Simulation summary

According to r²SCAN, Ir2Te3 [R-3c] has a wavelength at the reflectance minimum of 600 nm and a R_min at the reflectivity dip of 45 %.

At the r²SCAN+rVV10 level, Y5BTe4 [I4] shows a wavelength at the reflectance minimum of 610 nm and a R_min at the reflectivity dip of 26 %.